Computed values

1. ScGeSe3 (R-3): DFT (r2SCAN) mean electron mass 0.95 m_e